- an O vacancy near the interface of SiO2 on 4H-SiC(1-100), 0.4 Å into the amorphous SiO2 from interface 1, at a site bonded to 2 Si, Fermi level at the VBM of 4H-SiC, against O2 molecules: r²SCAN (remark: one site in one model; not checked against measurements) defect formation energy in charge state +2 5.50 eV, defect formation energy in charge state +1 5.68 eV, defect formation energy in charge state 0 5.49 eV
- Si on Hf's site near the interface of monoclinic HfO2(001) on amorphous SiO2, 5.8 Å into the monoclinic HfO2 from interface 1, at a site bonded to 7 O, Fermi level at the VBM of monoclinic HfO2, against Si and hcp Hf: r²SCAN (remark: one site in one model; its depth differs with its charge; not checked against measurements) defect formation energy in charge state +1 4.53 eV
- an O vacancy near the interface of amorphous La2O3 on amorphous HfO2, 5.8 Å into the amorphous La2O3 from interface 2, at a site bonded to 4 La, Fermi level at the VBM of amorphous La2O3, against O2 molecules: HISS (remark: one site in one model; not converged with the cell's size; not checked against measurements) defect formation energy in charge state +1 2.17 eV
- Co(CH2CHCH2) on the Co/Si-terminated (110) surface of CoSi2: optB88-vdW//rev-vdW-DF2 (remark: the same calculation in rev-vdW-DF2 missed its lab check) ΔEf (vs. Co(s), CH4(g), H2(g)) 1.47 eV
- oxygen vacancy (V_O) in the vicinity of the β-Ga2O3(-201)/amorphous SiO2 interface, 1.0 Å into the β-Ga2O3 from interface 1, at a site bonded to 3 Ga, Fermi level at the VBM of β-Ga2O3, against O2 molecules: r²SCAN (remark: one site in one model; not checked against measurements) defect formation energy in charge state +2 1.33 eV, defect formation energy in charge state +1 3.01 eV, defect formation energy in charge state 0 4.42 eV
- Al(CH3CH(CH2)CH3)2Cp adsorbed on Al/Cu-terminated θ-CuAl2(101): RPBE//rev-vdW-DF2 (remark: the same calculation in rev-vdW-DF2 missed its lab check) formation energy E_f with respect to Al(CH3CH(CH2)CH3)2Cp(g) 0.26 eV, ΔEf (vs. Al(s), CH4(g), H2(g)) 13.11 eV
- Li interstitial near the amorphous SiO2/amorphous InGaZnO4 interface, 0.7 Å into the amorphous SiO2 from interface 2, bonded to 3 O at charge +1, Fermi level at the VBM of amorphous InGaZnO4, against bcc Li: HSE06 (remark: one site in one model; a hybrid's energy for a metal is a doubtful reference; not checked against measurements) defect formation energy in charge state +1 -4.92 eV
- Cp adsorbed on Mo/Si-terminated tetragonal MoSi2(110): r²SCAN+rVV10//rev-vdW-DF2 (remark: the same calculation in rev-vdW-DF2 missed its lab check) E_f (vs. CH4(g), H2(g)) 5.55 eV
- interstitial O in non-crystalline In-Zn oxide of metal ratio In:Zn = 2:1, at a site where it rests at charge 0 as a peroxide ion, with O bonded to Zn at 2.02 Å, In at 2.31 Å, and O bonded to In at 2.12 Å, Zn at 2.15 Å, Zn at 2.16 Å, Fermi level at the conduction band minimum, against ½O2: HSE06 (remark: a learned potential made the glass; not checked against measurements, and a related check on crystals missed; one site in one model; includes a lasting rearrangement of the glass) formation energy in charge state -2 -0.12 eV
- NH2 on Ir(211) with 1.8 preadsorbed CH2CHCH2 per nm², slab area 1.09 × 10⁻¹⁴ cm² per cell: r²SCAN+rVV10//rev-vdW-DF2 (remark: the same calculation in rev-vdW-DF2 missed its lab check on clean surfaces) E_f (vs. NH3(g), H2(g)) -1.16 eV, ΔE_ads relative to the clean surface (positive = weaker adsorption) 0.26 eV
- S substituting for O near the interface of amorphous HfO2 on single-layer WS2, 1.3 Å into the amorphous HfO2 from interface 1, at a site bonded to 3 Hf, Fermi level at the VBM of monolayer WS2, against orthorhombic S8 and O2 molecules: HISS (remark: one site in one model; includes a wider rearrangement of the stack; not checked against measurements) defect formation energy in charge state +2 1.28 eV
- CCHCH2CHCCHCHCO on Pt(111): optB88-vdW//rev-vdW-DF2 (remark: the same calculation in rev-vdW-DF2 missed its lab check) formation energy taking CH4(g), H2O(g) and H2(g) as reference states 7.90 eV
- Hf on Si's site near the interface of Hf0.5Zr0.5O2/SiO2 on Si(001), 0.8 Å into the amorphous SiO2 from interface 2, the first interface of SiO2 with Hf0.5Zr0.5O2, at a site bonded to 4 O, Fermi level at the VBM of Si, against hcp Hf and Si: HISS (remark: one site in one model; not converged with the cell's size; a hybrid's energy for a metal is a doubtful reference; not checked against measurements) defect formation energy in charge state 0 -2.31 eV
- Al_Si near the SiO2/Al0.25Ga0.75N heterointerface on the polar faces, 5.7 Å into the amorphous SiO2 from interface 2, the N face, (000-1), of Al0.25Ga0.75N against SiO2, at a site bonded to 4 O, Fermi level at the VBM of Al0.25Ga0.75N, against fcc Al and Si: HISS (remark: one site in one model; includes a wider rearrangement of the stack; not converged with the cell's size; a hybrid's energy for a metal is a doubtful reference; not checked against measurements) defect formation energy in charge state +2 0.64 eV
- N on O's site in amorphous Ga-Zn oxide (Ga:Zn = 5:1), mean over sites, Fermi level at the conduction band minimum, against ½N2 and ½O2: HSE06 (relaxed in HSE06) (remark: a learned potential made the glass; not checked against measurements, and a related check on crystals missed) formation energy in charge state +1 6.23 eV, formation energy in charge state 0 4.64 eV, formation energy in charge state -1 3.07 eV
- O vacancy filled by one H in amorphous In2O3 (150-atom simulation cells), mean over sites, EF = E_CBM, vs. ½O2 and ½H2: HSE06 (relaxed in HSE06) (remark: a learned potential made the glass; not checked against measurements; some of its traps are shallow in r2SCAN, and may ionise in a larger cell) formation energy in charge state -1 4.97 eV
- Ru(Me-amd)(CO)2 adsorbed on Al/Ru-terminated RuAl(110), Me-amd: N,N'-dimethylacetamidinate: rev-vdW-DF2 (remark: this method missed its lab check) ΔEf (vs. Ru(s), CH4(g), NH3(g), H2O(g), H2(g)) 5.39 eV
- atomic N adsorbed on Si-terminated NbSi2(10-12) precovered with 15.6 Si per nm², 1.53 nm² cell: r²SCAN+rVV10//rev-vdW-DF2 (remark: the same calculation in rev-vdW-DF2 missed its lab check on clean surfaces; the surface itself rearranges; the layer rearranges into a lower form than its reference; the layer has a lower arrangement that the search missed; the layer is metastable) E_f (vs. NH3(g), H2(g)) -0.07 eV, ΔE_ads relative to the clean surface (positive = weaker adsorption) 0.20 eV
- CCHCHCHCC on Rh(100): RPBE//rev-vdW-DF2 (remark: the same calculation in rev-vdW-DF2 missed its lab check) E_f (vs. CH4(g), H2(g)) 7.57 eV
- Al(CH3)2 adsorbed on Al-terminated Al3Ti(110) precovered with 15.0 F per nm², slab area 1.4 × 10⁻¹⁴ cm² per cell: rev-vdW-DF2 (remark: this method missed its lab check on clean surfaces; the surface itself rearranges; the layer has a lower arrangement that the search missed; may include a further rebuilding of the surface) ΔEf (vs. Al(s), CH4(g), H2(g)) -0.07 eV
- CHCHCH adsorbed on Si-terminated Mo5Si3(110): RPBE//rev-vdW-DF2 (remark: the same calculation in rev-vdW-DF2 missed its lab check) E_f (vs. CH4(g), H2(g)) 3.97 eV
- interstitial H near the interface of amorphous Al2O3 on β-Ga2O3(-201), 4.7 Å into the amorphous Al2O3 from interface 1, bonded to 1 O at charge +1, bonded to 2 Al at charge -1, Fermi level at the VBM of β-Ga2O3, against H2 molecules: HISS (remark: one site in one model; its depth differs with its charge; not checked against measurements) defect formation energy in charge state +1 -4.71 eV
- Zn_Al point defect close to the interface of amorphous Al2O3 on amorphous InGaZn4O7, 0.1 Å into the amorphous Al2O3 from interface 2, at a site bonded to 4 O, Fermi level at the VBM of amorphous InGaZn4O7, against hcp Zn and fcc Al: r²SCAN (remark: one site in one model; not checked against measurements) defect formation energy in charge state -1 6.36 eV
- CH3CHOH adsorbed on Ru(0001) precovered with 1.9 (Cp) per nm², 1.59 nm² cell: r²SCAN+rVV10//rev-vdW-DF2 (remark: the same calculation in rev-vdW-DF2 missed its lab check on clean surfaces) formation energy taking CH4(g), H2O(g) and H2(g) as reference states 1.51 eV
- Li_i point defect near the SiO2-on-Si3N4 interface, 3.2 Å into the amorphous SiO2 from interface 2, bonded to 3 O at charge +1, Fermi level at the VBM of amorphous Si3N4, against bcc Li: r²SCAN (remark: one site in one model; not checked against measurements) defect formation energy in charge state +1 -2.86 eV
- Hf(cyclo[CCHCHCHCH])CpCl2 adsorbed on Hf/N-terminated HfN(100): rev-vdW-DF2 (remark: this method missed its lab check) E_f (vs. Hf(s), CH4(g), HCl(g), H2(g)) 3.62 eV
- interstitial O near the interface of SiO2 on Si0.5Ge0.5(001) strained to Si, 0.3 Å into the amorphous SiO2 from interface 1, bonded to 2 Si at charge 0, bonded to 2 Si at charge -2, Fermi level at the VBM of Si0.5Ge0.5, against O2 molecules: HISS (remark: one site in one model; its rebonding leaves an atom further out short of a bond; not checked against measurements) defect formation energy in charge state -1 -0.32 eV, defect formation energy in charge state -2 0.66 eV
- F on O's site in amorphous InGaZnO4 of low density (5.24 g/cm³), at an O site originally bonded to Zn at 1.99 Å, Zn at 2.00 Å, In at 2.05 Å, In at 2.16 Å, Fermi level at the conduction band minimum, against ½F2 and ½O2: HSE06 (remark: a learned potential made the glass; not checked against measurements; one site in one model; includes a lasting rearrangement of the glass) formation energy in charge state +1 -1.14 eV
- Al(C2H5)3F adsorbed on Al-terminated D023-ZrAl3(110): r²SCAN+rVV10//rev-vdW-DF2 (remark: the same calculation in rev-vdW-DF2 missed its lab check) E_f (vs. Al(s), CH4(g), HF(g), H2(g)) 1.43 eV
- vacant O site near the interface of orthorhombic-phase HfO2(100) on amorphous Al2O3, 1.3 Å into the amorphous Al2O3 from interface 1, at a site bonded to 3 Al, Fermi level at the VBM of orthorhombic HfO2, against O2 molecules: r²SCAN (remark: one site in one model; not checked against measurements) defect formation energy in charge state +1 4.16 eV, defect formation energy in charge state 0 6.77 eV
- SiH3 adsorbed on Si-terminated PtSi(011) (axes b < a < c) precovered with 3.8 CH3 per nm², slab area 1.58 × 10⁻¹⁴ cm² per cell: RPBE//rev-vdW-DF2 (remark: the same calculation in rev-vdW-DF2 missed its lab check on clean surfaces) E_f (vs. SiH4(g), H2(g)) -0.45 eV, ΔE_ads relative to the clean surface (positive = weaker adsorption) 0.14 eV
- S substituting for O near the interface of amorphous Al2O3 on single-layer MoS2, 3.6 Å into the amorphous Al2O3 from interface 1, at a site bonded to 3 Al, Fermi level at the VBM of monolayer MoS2, against orthorhombic S8 and O2 molecules: r²SCAN+rVV10 (remark: one site in one model; not converged with the cell's size; not checked against measurements) defect formation energy in charge state +1 3.89 eV